DFT results

Crystal & System & Method & Remark & XPS chemical shift ΔE$_b$ of the Ga 2p level relative to its mean in the defect-free film [eV] \\
\hline
amorphous Ga2O3 & Ga atom (with a share of the trapped electrons; neighbours O at 1.90, 1.92 and 1.93 Å; nearest metal Ga at 2.42 Å; 1.56 Å from the defect) at an O vacancy with one H 2.1 Å away (charge -1; as H on metal; the missing O was bonded to 3 Ga; the metals nearest to the vacant site are Ga at 1.4 Å, Ga at 1.6 Å, Ga at 2.2 Å, Ga at 3.2 Å and Ga at 3.6 Å) & HSE06 ΔSCF on r2SCAN geometries & not checked against measurements; a learned potential made the glass; metals trap two of the electrons; without the cell's charged background, about 0.2 eV higher per unit of positive charge & -0.54 \\